Crystal; System; Functional; Remark; Thermochemical threshold energy at 0 K [eV]
gas-phase ion-pair formation e⁻ + FeCpCl → FeCp⁺ + Cl⁻ + e⁻; -; CCSD(T)//ωB97X-D3(BJ); not checked against measurements; 7.95
gas-phase dissociative electron attachment e⁻ + LaCl2(OSiMe3) → LaCl2⁻ + OSiMe3; -; B2GP-PLYP-D3(BJ)//ωB97X-D3(BJ); not checked against measurements; 4.52
the gas-phase dissociative electron attachment e⁻ + NbF5(NMe3) → NbF5⁻ + NMe3; -; PBE0-D3(BJ)//ωB97X-D3(BJ); not checked against measurements; -0.61
gas-phase dissociative ionization e⁻ + RuH(hfac)(CO)2 → RuH(CO)2⁺ + hfac + 2 e⁻; hfac: hexafluoroacetylacetonato; B2GP-PLYP-D3(BJ)//ωB97X-D3(BJ); not checked against measurements; 12.57
gas-phase dissociative electron attachment e⁻ + Ti(tBu)(OMe)3 → Ti(tBu)(OMe)2 + OCH3⁻; -; B2GP-PLYP-D3(BJ)//ωB97X-D3(BJ); not checked against measurements; 3.19
gas-phase dissociative ionization e⁻ + CrO2H(NMe2) → CrO2H⁺ (rearranged) + NMe2 + 2 e⁻; -; CCSD(T)//ωB97X-D3(BJ); "not checked against measurements; some of this molecule's thresholds have a large triples correction; spin-contaminated"; 11.34
gas-phase dissociative ionization e⁻ + Zr(SiMe3)(OMe)3 → Zr(SiMe3)(OMe)2 + OCH3⁺ (rearranged) + 2 e⁻; -; ωB97M-V//ωB97X-D3(BJ); not checked against measurements; 12.34
appearance of Cl⁺ from gaseous HfCl4(CO) under electron impact (co-products: HfCl3(CO) + 2 e⁻); -; CCSD(T)//ωB97X-D3(BJ); not checked against measurements; 17.68
the gas-phase ion-pair formation e⁻ + Ge(NMe2)2 → Ge(NMe2)⁻ + NMe2⁺ (rearranged) + e⁻; -; CCSD(T)//ωB97X-D3(BJ); "not checked against measurements; a ground state's spin is unsure"; 8.39
the gas-phase dissociative ionization e⁻ + SnH(NMe2) → SnH + NMe2⁺ (rearranged) + 2 e⁻; -; PBE0-D3(BJ)//ωB97X-D3(BJ); not checked against measurements; 8.49
gas-phase dissociative ionization e⁻ + SeMePh → SePh⁺ + CH3 + 2 e⁻; -; PBE0-D3(BJ)//ωB97X-D3(BJ); not checked against measurements; 10.62
gas-phase dissociative ionization e⁻ + Co(CO)(NO)(py) → Co(NO)(py) + CO⁺ + 2 e⁻; py: pyridine; B2GP-PLYP-D3(BJ)//ωB97X-D3(BJ); "not checked against measurements; the double hybrid and the other functionals disagree"; 10.52
gas-phase dissociative electron attachment e⁻ + Pt(vtms)(CO)2 → Pt(vtms)(CO)⁻ + CO; vtms: vinyltrimethylsilane; r²SCAN-D4//ωB97X-D3(BJ); not checked against measurements; 0.49
the gas-phase dissociative ionization e⁻ + Se(OiPr)2 → Se(OiPr) + OiPr⁺ (rearranged) + 2 e⁻; -; r²SCAN-D4//ωB97X-D3(BJ); not checked against measurements; 8.00
the gas-phase dissociative ionization e⁻ + La(NMe2)2(OH) → La(NMe2)(OH) + NMe2⁺ (rearranged) + 2 e⁻; -; CCSD(T)//ωB97X-D3(BJ); not checked against measurements; 9.11
gas-phase dissociative ionization e⁻ + GaMePh → GaPh⁺ + CH3 + 2 e⁻; -; CCSD(T)//ωB97X-D3(BJ); not checked against measurements; 9.13
the gas-phase dissociative ionization e⁻ + BPhCl2 → BPhCl⁺ + Cl + 2 e⁻; -; PBE0-D3(BJ)//ωB97X-D3(BJ); not checked against measurements; 11.55
the gas-phase ion-pair formation e⁻ + W(CO)4(py) → W(CO)3(py)⁻ + CO⁺ + e⁻; py: pyridine; ωB97M-V//ωB97X-D3(BJ); not checked against measurements; 14.24
gas-phase ion-pair formation e⁻ + Se(OH)(OtBu) → Se(OtBu)⁺ + OH⁻ + e⁻; -; ωB97M-V//ωB97X-D3(BJ); not checked against measurements; 9.35
gas-phase dissociative electron attachment e⁻ + IrCp(CO) → Ir(CO) + Cp⁻; -; CCSD(T)//ωB97X-D3(BJ); "not checked against measurements; a ground state's spin is unsure"; 1.37
gas-phase dissociative electron attachment e⁻ + V(NtBu)F3 → V(NtBu)F2⁻ + F; -; ωB97M-V//ωB97X-D3(BJ); not checked against measurements; 3.05
gas-phase dissociative ionization e⁻ + Ti(CH2Ph)Cl3 → Ti(CH2Ph)Cl2⁺ (rearranged) + Cl + 2 e⁻; -; B2GP-PLYP-D3(BJ)//ωB97X-D3(BJ); not checked against measurements; 10.43
gas-phase dissociative ionization e⁻ + SeH(NEt2) → Se(NEt2) + H⁺ + 2 e⁻; -; ωB97M-V//ωB97X-D3(BJ); not checked against measurements; 16.15
gas-phase dissociative electron attachment e⁻ + GaH2(hmds) → GaH(hmds)⁻ + H; hmds: bis(trimethylsilyl)amido; PBE0-D3(BJ)//ωB97X-D3(BJ); not checked against measurements; 1.63
gas-phase ion-pair formation e⁻ + ZrCl3(dmae) → ZrCl3⁻ + dmae⁺ (rearranged) + e⁻; dmae: 2-dimethylaminoethoxo; B2GP-PLYP-D3(BJ)//ωB97X-D3(BJ); "not checked against measurements; a ground state's spin is unsure; spin-contaminated"; 9.13
the gas-phase dissociative electron attachment e⁻ + Ti(NMe2)(OH)3 → Ti(OH)3⁻ + NMe2; -; CCSD(T)//ωB97X-D3(BJ); not checked against measurements; 2.92
electron-attachment-induced dissociation of gaseous WOCl4·THF into WOCl3·THF and a free Cl⁻ ion; thf: tetrahydrofuran; ωB97M-V//ωB97X-D3(BJ); not checked against measurements; -1.16
gas-phase ion-pair formation e⁻ + IrCp(CO)(thf) → Ir(CO)(thf)⁺ + Cp⁻ + e⁻; thf: tetrahydrofuran; ωB97M-V//ωB97X-D3(BJ); not checked against measurements; 8.20
gas-phase dissociative electron attachment e⁻ + LaCl2(OEt) → LaCl2⁻ + OEt; -; B2GP-PLYP-D3(BJ)//ωB97X-D3(BJ); "not checked against measurements; a structure keeps a stray imaginary mode"; 3.69
gas-phase EI fragmentation pathway Ru(PF3)5 + e⁻ → [Ru(PF3)4]⁺ + PF3 + 2e⁻; -; ωB97M-V//ωB97X-D3(BJ); not checked against measurements; 9.23
gas-phase dissociative ionization e⁻ + Nb(tBu)F4 → Nb(tBu)F3 + F⁺ + 2 e⁻; -; B2GP-PLYP-D3(BJ)//ωB97X-D3(BJ); not checked against measurements; 22.72
the gas-phase ion-pair formation e⁻ + SeMe(tBu) → SeMe⁻ + tBu⁺ + e⁻; -; PBE0-D3(BJ)//ωB97X-D3(BJ); not checked against measurements; 7.46